Simulation summary

When gaseous P2 (name: diphosphorus) is calculated with ωB97M-V without VV10//ωB97X-D3(BJ), the permanent dipole moment is 0.00 D and the α_iso (static, electronic) is 7.43 Å^3.

When the gas-phase ligand exchange Pt(CH3)2(CO)2 + Zn(C2H5)2 → Pt(C2H5)(CH3)(CO)2 + Zn(C2H5)(CH3) is calculated with PW6B95-D3(BJ)//ωB97X-D3(BJ) (remark: not checked against measurements), the heat of reaction ΔH at 298 K is -10.8 kJ/mol.

We ran HSE06 on r2SCAN geometries on an O atom (bonded to 2 In and 1 Ga; 3.53 Å from the defect) at interstitial H (charge +1; as a hydroxyl; nearest metals Ga at 2.3 Å, In at 2.5 Å, Ga at 2.5 Å, Zn at 2.6 Å and Ga at 2.7 Å) in a-InGaZnO4 (cooling rate 270 K/ps) (remark: such values missed their lab check; a learned potential made the glass) and found that its ¹⁷O quadrupole coupling C_Q (eQV_zz/h) is 5.94 MHz.

When Mn substituting for Mo at the unstable stacking fault for 1/2[11-1] slip on (112) in Mo (molybdenum) (Im-3m) is calculated with DFT-r2SCAN, the μ(Mn) at the nearest site to the fault plane is 3.39 μB and the local magnetic moment on Mn in the bulk-like region away from the fault is 3.32 μB.

When the gas-phase ion-pair formation e⁻ + MoCl3(OMe) → MoCl3⁻ + OCH3⁺ (rearranged) + e⁻ is calculated with B2GP-PLYP-D3(BJ)//ωB97X-D3(BJ) (remark: not checked against measurements), the thermodynamic energy threshold E_thr at 0 K is 8.22 eV.

We ran rev-vdW-DF2 on the reaction HMe-amd* → Me-amd* + H* on Al/Ni-terminated NiAl(110) (HMe-amd: N,N'-dimethylacetamidine, Me-amd: N,N'-dimethylacetamidinate) (remark: this method missed its lab check) and found that its activation barrier relative to the adsorbed reactant is 0.52 eV and its ETS − E(gas-phase reactant) is -0.81 eV.

When the solution-phase reaction C4H6O5 + [SiO2(OH)2]²⁻ → H2O + [Si(C4H3O5)(OH)3]²⁻ (solvent: water) (ligand, in any protonation state: L-malate) is calculated with r2SCAN-D4/SMD//B3LYP-D4 with no outer waters (remark: not checked against measurements, and ωB97M-V/SMD's mean absolute error on binding constants is 8.1 log units), the log10 equilibrium constant (25 °C) is 25.5.

When the intermediate in the aqueous cleavage of the Si-Si bond of SiH(OH)-SiH2 in the ring SiH(OH)(SiH2)3 (a cluster model of amorphous silicon) by water (3 further explicit waters, in pure water, direct path with no adduct; at this point: with the bond broken and a new group on the center) is calculated with ωB97M-V/SMD//B3LYP-D4, the charge of the central Si in Knizia's intrinsic atomic orbital scheme is 1.20 e and the net atomic charge of the leaving Si from IAO population analysis is -0.31 e.

We ran r2SCAN+rVV10 on CF3 adsorbed on hydroxylated monoclinic HfO2(-111), with 2.3 terminal OH and 2.3 bridging OH per nm² (coverage 0.76 per nm², intact) (remark: a bond of the surface opens) and found that its net QTAIM charge of the adsorbate is 0.51 e, its adsorbate-induced shift of the vacuum level is 0.24 eV and its absolute value of the Hirshfeld magnetic moment on the adsorbate is 0.00 μB.

We ran transition-state theory on optB88-vdW//r2SCAN+rVV10 on butanethiol adsorbed on NH2-covered SiO2(101) in the α-cristobalite phase with an areal density of 4.9 NH2/nm² (1.63 nm² surface unit cell) (remark: not checked against measurements; the slab has a lower form; the surface is metastable, as it has a lower form) and found that its Arrhenius E_des for intact molecular desorption at 250 °C is 0.69 eV, its log10[k_des,mol (s⁻¹)] at 150 °C is 8.8, its log10[k_des,mol (s⁻¹)] at 250 °C is 10.4, its log10[k_des,mol (s⁻¹)] at 350 °C is 11.5 and its log10[k_des,mol (s⁻¹)] at 450 °C is 12.2.

When Si on O's site in YAG (Y3Al5O12) (Ia-3d) is calculated with G₀W₀@r2SCAN + r2SCAN relaxation energies (remark: the host's gap may be too narrow; not converged with the cell's size; not checked against measurements), the trap level Et − Ev (2+/0) is 5.07 eV.

When an O atom (bonded to 1 Ga at 1.84 Å and 2 In at 2.12 to 2.14 Å; 1.3 Å into the amorphous InGaZnO4 from the interface) in a stack of non-crystalline SiO2 layer over a non-crystalline InGaZnO4 underlayer is calculated with HSE06 ΔSCF (remark: atoms' shifts narrowly missed their lab check; one small model of the interface), the O 1s BE shift (reference: mean peak position inside the amorphous InGaZnO4 film) is -0.23 eV.